Ti2AlN in P63/mmc, #194, V(Ti)^{×} center, cell size N_atoms = 32 by PBEsol → N(E) within ~0.4 eV of EF 0.441 states/eV per atom
Ga3AlAs2Sb2 in P3m1, (11-20) surface, 8.4 Å film by PBE+D3 → CBM depth below vacuum 3.73 eV